DFT results

B$_2$CaCo$_2$Ru (Cmmm), no spin
functional: r²SCAN
density: 6.78 g/cm³
energy of cohesion: 5.27 eV/atom
density of states at the Fermi energy: 0.555 per eV per atom

W2HBr5 (Amm2)
functional: r²SCAN+U+rVV10
density: 5.70 g/cm³
signed distance to the hull of all other phases (positive above): 104 meV/atom

Eu$_2$H$_2$Sb$_2$Sn (P$\bar{4}$m2)
functional: GGA-PBE
density: 6.65 g/cm³
signed distance to the hull of all other phases (positive above): 58 meV/atom
energy of cohesion: 2.95 eV/atom
density of states at the Fermi energy: 0.83 per eV per atom

GeILa (P$\bar{3}$m1)
functional: r²SCAN+rVV10
density: 5.78 g/cm³
signed distance to the hull of all other phases (positive above): 9 meV/atom
energy of cohesion: 4.54 eV/atom
density of states at the Fermi energy: 0.36 per eV per atom

As$_2$BNa$_3$ (Ibam)
functional: r²SCAN
density: 2.48 g/cm³
signed distance to the hull of all other phases (positive above): 193 meV/atom
energy of cohesion: 2.81 eV/atom

Na4SiO4 (P-1)
functional: GGA-PBE
density: 2.57 g/cm³
energy of cohesion: 4.45 eV/atom
measured: density 2.5 g/cm³

Pb2FeTaO6 (Amm2)
functional: r²SCAN+U
density: 9.46 g/cm³
signed distance to the hull of all other phases (positive above): 25 meV/atom

wurtzite MnN
functional: r²SCAN
density: 5.20 g/cm³
signed distance to the hull of all other phases (positive above): 183 meV/atom
energy of cohesion: 4.41 eV/atom
density of states at the Fermi energy: 0.42 per eV per atom

NaS$_2$Tl (P6$_3$/mmc)
functional: r²SCAN
density: 5.35 g/cm³
energy of cohesion: 2.93 eV/atom

Na3SbO4 (P2/c)
functional: r²SCAN
density: 4.36 g/cm³
signed distance to the hull of all other phases (positive above): -95 meV/atom
energy of cohesion: 3.97 eV/atom

B$_2$BaO$_6$Zr (R$\bar{3}$)
functional: r²SCAN
density: 4.37 g/cm³
signed distance to the hull of all other phases (positive above): -29 meV/atom
energy of cohesion: 6.89 eV/atom

Co$_4$LiMgY$_4$ (P4/mbm)
functional: r²SCAN
density: 4.97 g/cm³
energy of cohesion: 3.87 eV/atom
density of states at the Fermi energy: 0.452 per eV per atom

Cs$_2$NaSb$_3$ (C2)
functional: r²SCAN
density: 4.17 g/cm³
signed distance to the hull of all other phases (positive above): 53 meV/atom
energy of cohesion: 2.19 eV/atom

Co$_2$GdIn (Pmma)
functional: r²SCAN
density: 8.79 g/cm³
signed distance to the hull of all other phases (positive above): 38 meV/atom
energy of cohesion: 4.24 eV/atom
density of states at the Fermi energy: 0.60 per eV per atom

H$_2$NiO$_3$Sr$_3$ (Pmm2)
functional: r²SCAN
density: 4.97 g/cm³
signed distance to the hull of all other phases (positive above): 139 meV/atom
energy of cohesion: 4.46 eV/atom

CdFeS$_2$ (R$\bar{3}$m)
functional: r²SCAN
density: 5.34 g/cm³
signed distance to the hull of all other phases (positive above): 163 meV/atom
energy of cohesion: 3.43 eV/atom

O$_4$PRu (Cmcm)
functional: r²SCAN
density: 4.96 g/cm³
signed distance to the hull of all other phases (positive above): 35 meV/atom
energy of cohesion: 5.23 eV/atom

CrGe$_2$LiO$_6$ (C2/c)
functional: r²SCAN+U
density: 4.47 g/cm³
signed distance to the hull of all other phases (positive above): 43 meV/atom

BaNd$_2$O$_5$Pt (P4/mbm)
functional: GGA-PBE
density: 8.36 g/cm³
signed distance to the hull of all other phases (positive above): -4 meV/atom

As$_4$CaFe$_4$Li (P4/mmm)
functional: r²SCAN
density: 5.19 g/cm³
energy of cohesion: 3.77 eV/atom
density of states at the Fermi energy: 0.629 per eV per atom

B$_4$Co$_9$U$_5$ (P6/mmm)
functional: r²SCAN
density: 12.75 g/cm³
energy of cohesion: 5.45 eV/atom
density of states at the Fermi energy: 0.718 per eV per atom

Fe$_2$MnO$_4$ (I$\bar{4}$2d)
functional: r²SCAN+U
density: 4.25 g/cm³
signed distance to the hull of all other phases (positive above): 97 meV/atom
measured: Fe2MnO4 (spinel, Fd-3m): density 5 g/cm³ (X-ray density)

α-MnO$_4$S
functional: r²SCAN+U
density: 3.44 g/cm³
signed distance to the hull of all other phases (positive above): -140 meV/atom
measured: density 3.47 g/cm³ (α, X-ray density, from lattice constants)

GeLaMg (P4/nmm)
functional: r²SCAN
density: 5.26 g/cm³
signed distance to the hull of all other phases (positive above): 1 meV/atom
energy of cohesion: 3.89 eV/atom
density of states at the Fermi energy: 0.30 per eV per atom

AlCs$_2$H$_3$ (Cmcm)
functional: r²SCAN
density: 3.08 g/cm³
signed distance to the hull of all other phases (positive above): 17 meV/atom
energy of cohesion: 2.24 eV/atom

Si3B7C3P7 (R3m)
functional: GGA-PBE
density: 3.00 g/cm³
signed distance to the hull of all other phases (positive above): 39 meV/atom
energy of cohesion: 5.59 eV/atom
density of states at the Fermi energy: 0.05 per eV per atom

F$_6$MgSn$_2$ (P2$_1$/c)
functional: r²SCAN
density: 3.64 g/cm³
energy of cohesion: 4.35 eV/atom

AuHgITe (I2$_1$2$_1$2$_1$)
functional: r²SCAN+rVV10
density: 7.88 g/cm³
energy of cohesion: 2.26 eV/atom

GaMnSi (P4/nmm)
functional: r²SCAN
density: 6.02 g/cm³
energy of cohesion: 3.75 eV/atom
density of states at the Fermi energy: 0.311 per eV per atom

scheelite-type O$_4$RbRu
functional: r²SCAN
density: 3.71 g/cm³
signed distance to the hull of all other phases (positive above): -18 meV/atom
energy of cohesion: 4.29 eV/atom

As$_7$Cs$_3$ (P2$_1$)
functional: r²SCAN+rVV10
density: 4.15 g/cm³
signed distance to the hull of all other phases (positive above): 9 meV/atom
energy of cohesion: 2.86 eV/atom

1T-MnSe$_2$
functional: r²SCAN
density: 5.32 g/cm³
signed distance to the hull of all other phases (positive above): -30 meV/atom
energy of cohesion: 3.44 eV/atom
density of states at the Fermi energy: 0.25 per eV per atom